Calculated properties

WAl₅ [#182], vanadium replacing aluminum (site 1 of 3), 1-in-40 replacement
functional: HSE06 hybrid DFT
DOS near EF (about ±0.4 eV): 0.196 states/eV per atom

Cu₉Al₂Ge [#123], indium replacing germanium (InGe), 1-in-4 replacement
functional: r²SCAN+rVV10
DOS near EF (about ±0.4 eV): 0.277 states/eV per atom

B5N4As [Imm2]
functional: SOGGA
DOS near EF (about ±0.4 eV): 0.038 states/eV per atom

TaNbRu₅Co [#123], neutral niobium antisite on the tantalum site (NbTa), calculated in a cell of 32 atoms
functional: HSE06 hybrid DFT
DOS near EF (about ±0.4 eV): 0.839 states/eV per atom